DFT results

When Bi4Cd4CaSr in P2/m is calculated with PBEsol, the shortest Bi–X distance (X in the first shell) is 2.941 angstrom and the longest Bi bond length in the first coordination shell is 3.371 angstrom.